DFT results

## a-InGaZnO4 at a low density of 5.24 g/cm³, Ga atom (neighbours O at 1.81, 1.85, 1.86 and 1.87 Å; nearest metal Zn at 2.99 Å; 2.36 Å from the defect) at interstitial H (charge +1; as a hydroxyl; nearest metals Ga at 2.4 Å, Zn at 2.4 Å, In at 3.1 Å, Ga at 3.3 Å and Ga at 3.3 Å)
r2SCAN results
remark: not checked against measurements; a learned potential made the glass; without the cell's charged background, about 0.2 eV higher per unit of positive charge; with the core hole its sign may differ
initial-state ΔBE(Ga 1s) vs. the Ga mean in the defect-free film: -0.10 eV
initial-state Ga 1s core-level binding energy shift relative to the same atom in the defect-free structure: 0.34 eV